First-principles data

Crystal; System; Method; Remark; log10 of the first-order rate constant in s⁻¹ for barrier crossing from the adsorbed state at 400 °C
low-cristobalite SiO₂(101) carrying 4.9 single (Q³) SiOH groups per 100 Å²; "reaction O-AlMeCl* + H2O → O-AlMe(OH)* + HCl (co-reactant's ligand exchange; following O-H* + AlMe2Cl → O-AlMeCl* + CH4; the grafted Al is bonded to one O and one OH of the surface), 1.63 nm² cell"; transition-state theory on rev-vdW-DF2//r²SCAN+rVV10; "r2SCAN+rVV10 missed its lab check on barriers; a higher saddle may lie on the way"; 3.4